DFT results

[HSE06-D3//r²SCAN+rVV10] C2H4 adsorption complex on OH-covered amorphous HfO2, with 6.7 OH groups/nm², associative (non-dissociative) adsorption at 0.84 nm⁻² (remark: not checked against measurements; one small patch, and a learned potential made the glass): Ead (negative values indicate attraction to the surface) = -0.56 eV
[r²SCAN+SOC + Boltzmann transport with a constant mean free path] Ta2Se (tantalum selenide) in P4/nmm, r2SCAN lattice parameters and atomic positions (remark: the same calculation in r2SCAN missed its lab check; without dispersion, so weakly bound layers or chains may lie too far apart; the mean Hall coefficient's sign depends on the scattering that is assumed; so anisotropic that a polycrystal's value can lie far from the mean): ordinary RH (B ∥ a, B → 0, 295 K) = -17.1 ×10⁻¹⁰ m³/C, ordinary weak-field Hall coefficient at 295 K with the field along the c axis (negative for electron-like carriers) = 6.95 ×10⁻¹⁰ m³/C, direction-averaged ordinary low-field Hall coefficient RH at 295 K (negative for electrons) = -9.06 ×10⁻¹⁰ m³/C
[HSE06 on r²SCAN+rVV10 geometries] ZrO2:(In,Nb) in the polar Pca2₁ phase, on 3.12% and 3.12% of cation sites respectively, zero stress, single Zr30InNbO64 SQS, homogeneous polarization switching via the tetragonal phase (remark: not checked against measurements): ΔEsw (switching barrier) = 37.3 meV per formula unit
[r2SCAN] LuPtGa in Pnma, r2SCAN structure, axes b < a < c: G/A (ballistic) across (111) = 0.546 ×10¹⁵ S/m²